Simulation summary

Task: estimate the WC result for SnSiC2 (P63mc) (-1.5% uniaxial strain along [0001], other dimensions held) (remark: doubtful: it includes the strain energy of another functional's geometry).
Answer: strain energy per atom 3.352 meV per atom